First-principles data

With MACE-MPA-0 (machine-learned potential), we obtain for trigonal InGaAlP3 (P3m1) (constrained to the InGaAlAs3 lattice) an elastic stiffness coefficient c44 of 29.10 GPa, a Poisson's ratio (Voigt–Reuss–Hill average) of 0.217, a longitudinal wave speed cL in a polycrystal of 5.256 km s⁻¹, a transverse sound velocity vt of the polycrystalline aggregate of 3.159 km s⁻¹ and a ΘD (elastic) of 353.8 K.
Calculations on GdRuNiSi2 (I-4m2) with SevenNet-l3i5 (machine-learned potential) yield an elastic stiffness coefficient c44 of 56.41 GPa.
With MACE-MPA-0 (machine-learned potential), we obtain for rhombohedral PbFe2TiO6 (R3) an elastic stiffness coefficient c44 of 35.86 GPa, a Poisson's ratio (Voigt–Reuss–Hill average) of 0.362, a longitudinal wave speed cL in a polycrystal of 5.851 km s⁻¹, a transverse sound velocity vt of the polycrystalline aggregate of 2.720 km s⁻¹ and a ΘD (elastic) of 397.7 K.
With PET-MAD-S 1.6 (machine-learned potential), we obtain for trigonal Ir2ZnSi2 (P-3m1) an elastic stiffness coefficient c44 of 72.09 GPa.
With PET-OMat-S (machine-learned potential), we obtain for ZnGeN2 (R3m) an elastic stiffness coefficient c44 of 69.28 GPa.
With PET-MAD-S 1.6 (machine-learned potential), we obtain for trigonal ordered Sc0.5Ga0.5N (P3m1) an elastic stiffness coefficient c44 of 58.87 GPa.
With GGA-PBEsol, we obtain for Hg2SSe (P63mc) an elastic stiffness coefficient c44 of 12.16 GPa, a Poisson's ratio (Voigt–Reuss–Hill average) of 0.378, a longitudinal wave speed cL in a polycrystal of 3.088 km s⁻¹, a transverse sound velocity vt of the polycrystalline aggregate of 1.369 km s⁻¹ and a ΘD (elastic) of 152.9 K.
With PET-OMat-S (machine-learned potential), we obtain for tetragonal LaMnAsBi (I4/mmm) an elastic stiffness coefficient c44 of 38.49 GPa, a Poisson's ratio (Voigt–Reuss–Hill average) of 0.234, a longitudinal wave speed cL in a polycrystal of 3.765 km s⁻¹, a transverse sound velocity vt of the polycrystalline aggregate of 2.219 km s⁻¹ and a ΘD (elastic) of 250.2 K.
With EAM (force field), we obtain for tetragonal Cu2Co3Ni3 (P4mm) an elastic stiffness coefficient c44 of 108.9 GPa.
With PET-OMat-S (machine-learned potential), we obtain for hexagonal ZrNi6Ge3Si3 (P-6m2) an elastic stiffness coefficient c44 of 68.04 GPa.
Calculations on cubic ordered AlAs0.75P0.25 (P-43m) with DFT-LDA yield an elastic stiffness coefficient c44 of 57.40 GPa, a Poisson's ratio (Voigt–Reuss–Hill average) of 0.261, a Vickers hardness (empirical model) of 6.698 GPa, a longitudinal wave speed cL in a polycrystal of 6.277 km s⁻¹, a transverse sound velocity vt of the polycrystalline aggregate of 3.572 km s⁻¹ and a ΘD (elastic) of 423.7 K.
Calculations on tetragonal In3P2Sb (I-4m2) with DFT-LDA (remark: doubtful) yield an elastic stiffness coefficient c44 of 34.10 GPa, a Poisson's ratio (Voigt–Reuss–Hill average) of 0.316, a Vickers hardness (empirical model) of 3.738 GPa, a longitudinal wave speed cL in a polycrystal of 4.194 km s⁻¹, a transverse sound velocity vt of the polycrystalline aggregate of 2.174 km s⁻¹ and a ΘD (elastic) of 238.8 K.
Measurements on AlN (P63mc) find a C44 of 125 GPa, a Poisson's ratio of 0.24 (ceramic, 298 K, hot-pressed), a Knoop hardness of 1200 kgf/mm² (ceramic, 100 g load), a longitudinal speed of sound of 10.73 km/s (ceramic, sample density 3.254 g/cm3), a transverse speed of sound of 6333 m/s (wurtzite) and a Debye temperature of 1150 K (wurtzite). Calculations on AlN with PET-MAD-S 1.6 (machine-learned potential) yield an elastic stiffness coefficient c44 of 118.0 GPa, a Poisson's ratio (Voigt–Reuss–Hill average) of 0.231, a Vickers hardness (empirical model) of 19.14 GPa, a longitudinal wave speed cL in a polycrystal of 10.52 km s⁻¹, a transverse sound velocity vt of the polycrystalline aggregate of 6.226 km s⁻¹ and a ΘD (elastic) of 940.4 K.
Calculations on tetragonal Co3Pd3Sb2 (P4mm) with PET-OMat-S (machine-learned potential) yield an elastic stiffness coefficient c44 of 54.03 GPa.
With EAM (force field), we obtain for Fe2Co3Pd3 (P-4m2) an elastic stiffness coefficient c44 of 85.04 GPa.
Calculations on cubic MoRu2Al (Fm-3m) with r²SCAN yield an elastic stiffness coefficient c44 of 120.7 GPa, a Poisson's ratio (Voigt–Reuss–Hill average) of 0.339, a longitudinal wave speed cL in a polycrystal of 6.386 km s⁻¹, a transverse sound velocity vt of the polycrystalline aggregate of 3.149 km s⁻¹ and a ΘD (elastic) of 436.0 K.